First-principles data

Compound & Space group & Case & Functional & Remark & Result \\
\hline
AgCo & P6$_{3}$/mmc & - & GGA-PBEsol & - & mean density of states in a window of roughly ±0.2 eV centred on E$_{F}$ 1.172 states/eV per atom; Fermi velocity averaged over the Fermi surface 2.962 10⁵ m/s; near-E$_{F}$ spin polarization -74.67 %; polycrystalline shear modulus in the Voigt-Reuss-Hill approximation 56.48 GPa; Young's modulus (Voigt–Reuss–Hill average) 151.3 GPa; elastic constant C$_{11}$ 270.3 GPa \\
ordered Zr$_{0.5}$Ti$_{0.5}$O$_{2}$ & Pc & - & DFT-LDA & - & mean atomic volume 10.6 Å3/atom \\
ordered Mg$_{2}$Ge$_{0.5}$Si$_{0.5}$O$_{4}$ & P3m1 & point defect Sb$_{\mathrm{Mg}}$ (site 2 of 2), 1 out of 8 & GGA-PBE & - & substitution energy E$_{sub}$ 5.45 eV \\
boron arsenide & P6$_{3}$/mmc & - & MACE-MPA-0 (machine-learned potential) & doubtful: it includes the strain energy of another functional's geometry & E$_{f}$ 0.44 eV atom⁻¹ \\